{"formula": "MgCoCuO4", "sg": "Imma, no. 74", "case": "neutral Vac_Co, simulation box of 28 atoms", "xc": "EV93", "remark": "doubtful: the moment doesn't fit the electron count, so bands are partly filled on this k-mesh", "total magnetization of the cell [Bohr magnetons]": 8.295, "maximum spin magnetic moment on a single atom [Bohr magnetons]": 0.800}
{"formula": "tungsten dioxydifluoride (WO2F2)", "sg": "Cc, no. 9", "case": "2D form, 2L", "xc": "HLE17", "ionization potential [eV]": 11.21}
{"formula": "ordered NpAs0.75P0.25", "sg": "Im-3m, no. 229", "xc": "AM05", "magnetic moment [μB/atom]": 1.92}
{"formula": "LiHFeAsO5", "sg": "P-1, no. 2", "case": "P_O (site 4 of 5), sublattice concentration 1/20", "xc": "r2SCAN+rVV10", "remark": "not the ground state; doubtful: it includes the strain energy of another functional's geometry", "substitution energy [eV]": 4.97}
{"formula": "Nb2WCN2", "sg": "P-6m2, no. 187", "case": "F_N, sublattice concentration 1/8", "xc": "r2SCAN+SOC", "substitution energy [eV]": 1.69}
{"formula": "Ti6Rh7Al16", "sg": "Fm-3m, no. 225", "case": "Zr_Ti, sublattice concentration 1/6", "xc": "GGA-PBEsol", "substitution energy [eV]": -0.49}
{"formula": "MgV4O10", "sg": "P-1", "case": "neutral V vacancy (6-fold site), 30-atom cell, from the pure elements", "xc": "HSE06 hybrid DFT", "E_form [eV]": 10.08}
{"formula": "Ta3Nb2VN3", "sg": "Cm, no. 8", "xc": "GGA-PBEsol", "density of states within about 0.4 eV of the Fermi energy [states/eV per atom]": 0.452, "energy of mixing ΔE_mix (reference states: TaNbN and TaVN, both in space group Cm) [meV atom⁻¹]": 9.003}
{"formula": "ordered Ga0.5Al0.5As0.5Sb0.5", "sg": "Pmm2, no. 25", "case": "neutral Vac_Sb (next to 2 Al and 4 Ga), simulation box of 24 atoms", "xc": "r2SCAN meta-GGA", "density of states within about 0.4 eV of the Fermi energy [states/eV per atom]": 0.369}
{"formula": "Rh4Pd", "sg": "Immm, no. 71", "case": "(001) face, film thickness 13.5 Å", "xc": "HSE06 hybrid DFT", "density of states within about 0.2 eV of the Fermi energy [states/eV per atom]": 1.066}
{"formula": "MgPbSe2", "sg": "R3m", "case": "(11-20) surface, 6.0 Å film", "xc": "r2SCAN+rVV10", "electron affinity χ [eV]": 3.35}
{"formula": "scandium sesquitelluride (Sc2Te3)", "sg": "P-1, no. 2", "case": "Bi_Te (4-fold site), sublattice concentration 1/18", "xc": "r2SCAN meta-GGA", "substitution energy [eV]": 2.19}
{"formula": "Ti2InN MAX phase", "case": "(10-10) face, film thickness 7.9 Å", "xc": "HISS", "density of states within about 0.2 eV of the Fermi energy [states/eV per atom]": 0.498}
{"formula": "Ni3Cu2Al", "sg": "P-3, no. 147", "case": "neutral H_i, simulation box of 36 atoms", "xc": "WC", "density of states within about 0.4 eV of the Fermi energy [states/eV per atom]": 0.812}
{"formula": "P4N3Cl11", "sg": "R3, no. 146", "case": "O_N, sublattice concentration 1/6", "xc": "GGA-PBEsol", "total magnetization of the cell [Bohr magnetons]": 1, "maximum spin magnetic moment on a single atom [Bohr magnetons]": 0.209}
{"formula": "ScNiSn", "sg": "P-62m, no. 189", "case": "neutral Vac_Sn, simulation box of 27 atoms", "xc": "r2SCAN meta-GGA", "average outward breathing displacement of the defect's nearest neighbours [angstrom]": 0.077, "maximum atomic displacement in the host lattice [angstrom]": 0.146}